DFT results

r2SCAN+rVV10 gives tricarbonyl(trimethylenemethane)ruthenium adsorbed on TiN(111), with a full layer of F in the places of the next N (0.93 nm² cell) a d(O_ads–F_surf), shortest of 2.89 Å and a q_Bader of the adsorbed molecule of 0.01 e.